- hydrogenated a-SiCN containing 39 atom % H (Si$_{36}$N$_{22}$C$_{28}$H$_{54}$ supercell), reaction Si-H + HF → Si-F + H2 of one molecule with one Si-H bond, at one 1.5 Å bond picked for a low transition state, with the attacked Si bonded to 1 H, 2 N and 1 C, and the leaving H to 1 Si, in the product: r²SCAN+rVV10 (remark: the glass is a bond-switching model) d(Si–F) between the attacked atom and the F from the molecule 1.63 angstrom